the gas-phase dissociation In(allyl)Me → In(allyl) + CH3 | B2GP-PLYP-D3(BJ)//ωB97X-D3(BJ) (remark: not checked against measurements; a structure keeps a stray imaginary mode) | BDE(0 K) 0.71 eV
the gas-phase dissociation Rh(OMe) → Rh + OCH3 | PBE0-D3(BJ)//ωB97X-D3(BJ) (remark: not checked against measurements; a ground state's spin is unsure; an atom's spin-orbit lowering may be too small) | BDE(0 K) 2.38 eV